* MnFeNi2 (space group Pmmm, no. 47), (110)-oriented surface, 8.3 Å film: PBE density of states within about 0.2 eV of the Fermi level 0.727 states/eV per atom, spin polarisation near the Fermi level -48.73 %, largest spin moment on one atom 3.738 μB
* WGeSi (space group Cm, no. 8): PBEsol density of states within about 0.4 eV of the Fermi level 0.214 states/eV per atom
* Hf2Si (dihafnium silicide) (space group I4/mcm, no. 140), (101)-oriented surface, 10.0 Å film: PBE density of states within about 0.2 eV of the Fermi level 0.619 states/eV per atom
* GaAl2P3 (space group P3m1, no. 156), (11-20)-oriented surface, 9.7 Å film: PBEsol ionization energy 5.60 eV
* Hf3S5Se (space group R3), sheet, 2 layers: HSE06@PBE ionization energy 6.71 eV
* half-Heusler lithium zinc phosphide, (110)-oriented surface, 18.3 Å film: PBE0@PBE theoretical smallest direct gap 2.827 eV
* Y8BiSb3S6 (space group P-6m2, no. 187): PBEsol density 5.120 g/cm³, mean distance to the nearest neighbour 2.787 Å, lattice constant a 8.349 Å, lattice constant c 7.938 Å, mean distance from Sb to its 6 nearest neighbours 3.133 Å, mean distance from Bi to its 6 nearest neighbours 3.090 Å
* W3MoSe6Te2 (space group Pmm2): B3LYP theoretical widest gap near the Fermi level 1.750 eV, theoretical gap between filled and empty levels 1.750 eV